Simulation summary

Calculations on rhombohedral Sn2Zn3O5 (space group R3m) with PBEsol (remark: doubtful: the gap is so narrow that the bands may be inverted) yield a m_h* (harmonic average over directions) of 0.511 m0.
Calculations on Be3CdO4 (space group I-42m) with PBE (remark: doubtful) yield a m_h* (harmonic average over directions) of 2.578 m0.